{"formula": "hexagonal GeSb4Te7", "sg": "P-3m1, No. 164", "case": "neutral V(Te) (site 1 of 4), 36-atom supercell, referenced to the pure elements", "xc": "rev-vdW-DF2", "remark": "doubtful", "formation enthalpy [eV]": 1.61}
{"formula": "orthorhombic Al4GeSiS10", "sg": "Pmn21, No. 31", "case": "neutral V(S) (site 4 of 8), 32-atom supercell, referenced to the pure elements", "xc": "PBE+D3", "remark": "doubtful: it includes the strain energy of another functional's geometry", "formation enthalpy [eV]": 0.95}
{"formula": "rock-salt MgO", "case": "neutral V(Mg), 54-atom host supercell, Mg-rich regime", "xc": "DFT (PBE)", "remark": "doubtful: it includes the strain energy of another functional's geometry", "formation enthalpy [eV]": 7.97}
{"formula": "PbGe11", "sg": "P3m1", "case": "neutral Ge vacancy (site 3 of 11), 48-atom cell, Ge-rich", "xc": "DFT (PBEsol)", "formation enthalpy [eV]": -0.10}
{"formula": "hexagonal TiNbCN", "sg": "P-6m2, No. 187", "case": "neutral V(Nb) (next to 5 C), 36-atom supercell, referenced to the pure elements", "xc": "PET-OMAD-S (machine-learned potential)", "formation enthalpy [eV]": 5.31}
{"formula": "monoclinic SiGe", "sg": "P21, No. 4", "case": "neutral H(i), 32-atom host supercell, Ge-rich regime", "xc": "DFT (r2SCAN)", "remark": "doubtful", "formation enthalpy [eV]": 1.64}
{"formula": "orthorhombic HfGeO4", "sg": "Cmmm, No. 65", "case": "neutral O(i), 24-atom supercell, referenced to the pure elements", "xc": "DFT (PBE)", "formation enthalpy [eV]": 1.44}
{"formula": "monoclinic In2GaAl3N6", "sg": "Cm, No. 8", "case": "neutral F(i), 36-atom supercell, referenced to the pure elements", "xc": "PBE+D3(BJ)", "remark": "doubtful: it includes the strain energy of another functional's geometry", "formation enthalpy [eV]": -0.02}
{"formula": "trigonal MgAlInTiN4", "sg": "P3m1, No. 156", "case": "neutral V(Mg), 32-atom supercell, referenced to the pure elements", "xc": "PET-OMat-S+D3(BJ) (machine-learned potential)", "formation enthalpy [eV]": 5.28}
{"formula": "MoSeTe", "case": "neutral Te-on-Se antisite (site 1 of 2) in a sheet, 36-atom cell, from the pure elements", "xc": "optB88-vdW", "remark": "doubtful: it includes the strain energy of another functional's geometry", "formation enthalpy [eV]": 0.56}
{"formula": "cubic LaB6", "sg": "Pm-3m, No. 221", "case": "neutral V(B), 28-atom host supercell, La-rich regime", "xc": "PET-OMAD-S (machine-learned potential)", "formation enthalpy [eV]": 2.20}
{"formula": "tetragonal Nb2VCN2", "sg": "I4/mmm, No. 139", "case": "neutral Nb(V), 30-atom supercell, referenced to the pure elements", "xc": "DFT (PBEsol)", "formation enthalpy [eV]": -0.25}